Simulation summary

Formula & System & Theory & Remark & Result \\
\hline
SF6 adsorbed on hydroxylated monoclinic HfO2(-111), with 2.3 terminal OH and 2.3 bridging OH per nm² & coverage 0.76 per nm², intact & RPBE-D3//r2SCAN+rVV10 & not checked against measurements & adsorption energy (negative if bound) -0.23 eV \\
gaseous MoO(OH)2 & name: dihydroxooxomolybdenum & B2GP-PLYP-D3(BJ)//ωB97X-D3(BJ) & not checked against measurements & vertical detachment energy of the anion 1.46 eV \\